{"compound": "Na3Al2V3O12", "space_group": "Ia-3d, No. 230", "method": "r2SCAN", "elastic shear modulus [GPa]": 65, "Young's modulus E [GPa]": 163}
{"compound": "NdHgAsO", "space_group": "P4/nmm, No. 129", "method": "r2SCAN", "elastic shear modulus [GPa]": 27, "Young's modulus E [GPa]": 73}
{"compound": "Li5Hf3N6", "space_group": "P31m, No. 157", "method": "r2SCAN", "elastic shear modulus [GPa]": 96, "Young's modulus E [GPa]": 235}
{"compound": "TlPSeS2", "space_group": "Immm, No. 71", "method": "r²SCAN+rVV10", "elastic shear modulus [GPa]": 12, "Young's modulus E [GPa]": 31}
{"compound": "KLa2AsSe2", "space_group": "P-3m1, No. 164", "method": "r²SCAN+rVV10", "elastic shear modulus [GPa]": 27, "Young's modulus E [GPa]": 68}
{"compound": "manganese chromate (MnCrO4)", "space_group": "Cmcm, No. 63", "method": "r²SCAN+U", "elastic shear modulus [GPa]": 40, "Young's modulus E [GPa]": 98}
{"compound": "CsPtGa2", "space_group": "R-3m, No. 166", "method": "r²SCAN+rVV10", "elastic shear modulus [GPa]": 21, "Young's modulus E [GPa]": 55}
{"compound": "GaAs2O6", "space_group": "P63", "method": "r2SCAN", "elastic shear modulus [GPa]": 40, "Young's modulus E [GPa]": 96}
{"compound": "GaAl2N3", "space_group": "I-4m2", "method": "r2SCAN", "elastic shear modulus [GPa]": 125, "Young's modulus E [GPa]": 311}
{"compound": "Mg22SnTe24", "space_group": "Amm2", "method": "r2SCAN", "elastic shear modulus [GPa]": 13, "Young's modulus E [GPa]": 35}
{"compound": "MgZnAl4As4Te2", "space_group": "Pmn21", "method": "r2SCAN", "elastic shear modulus [GPa]": 32, "Young's modulus E [GPa]": 81}
{"compound": "NaMgAlB26C6N20", "space_group": "P3, No. 143", "method": "r2SCAN", "elastic shear modulus [GPa]": 80, "Young's modulus E [GPa]": 197}
{"compound": "KTcO3", "space_group": "Cmmm, No. 65", "method": "r2SCAN", "elastic shear modulus [GPa]": 63, "Young's modulus E [GPa]": 157}
{"compound": "Y3Si2", "space_group": "P4/mbm, No. 127", "method": "r2SCAN", "elastic shear modulus [GPa]": 57, "Young's modulus E [GPa]": 138}
{"compound": "Rb2NaInAs2", "space_group": "Ibam, No. 72", "method": "r²SCAN+rVV10", "elastic shear modulus [GPa]": 13, "Young's modulus E [GPa]": 34}
{"compound": "KCu4Au4", "space_group": "Cmmm, No. 65", "method": "r²SCAN+rVV10", "elastic shear modulus [GPa]": 24, "Young's modulus E [GPa]": 65}
{"compound": "CuIn5Se4S4", "space_group": "F-43m, No. 216", "method": "r²SCAN+rVV10", "elastic shear modulus [GPa]": 23, "Young's modulus E [GPa]": 62}
{"compound": "Ti2RuAu2", "space_group": "I4/mmm, No. 139", "method": "r2SCAN", "elastic shear modulus [GPa]": 43, "Young's modulus E [GPa]": 120}
{"compound": "Re3TcC2", "space_group": "Pmc2_1, No. 26", "method": "r2SCAN", "elastic shear modulus [GPa]": 267, "Young's modulus E [GPa]": 659}
{"compound": "Ga2GeTe4", "space_group": "R-3m, No. 166", "method": "r²SCAN+rVV10", "elastic shear modulus [GPa]": 15, "Young's modulus E [GPa]": 39}
{"compound": "Na8Th3ZrTe12", "space_group": "C2", "method": "r2SCAN", "elastic shear modulus [GPa]": 16, "Young's modulus E [GPa]": 40}
{"compound": "V4C3S2", "space_group": "P-3m1, No. 164", "method": "r2SCAN", "elastic shear modulus [GPa]": 44, "Young's modulus E [GPa]": 111}
{"compound": "Zr3InN", "space_group": "Cmcm", "method": "r²SCAN+rVV10", "elastic shear modulus [GPa]": 81, "Young's modulus E [GPa]": 204}
{"compound": "TcCu48Ge7", "space_group": "Pmm2, No. 25", "method": "r2SCAN", "elastic shear modulus [GPa]": 47, "Young's modulus E [GPa]": 128}